Crystal  System  Theory  Enthalpy relative to the Pm-3m structure [meV/atom]
cubic strontium zirconate  structure relaxed from Pmmm at 5 GPa  rigid-ion Morse (force field)  0.00